Simulation summary

crystal  symmetry  case  method  surface energy σ [J m⁻²]
Ag2HgSiSe3S  P1  (010) surface  DFT-r2SCAN  0.24
AgCrSe<sub>2</sub>(10-14) surface  R3m, rhombohedral  -  DFT-r2SCAN  0.44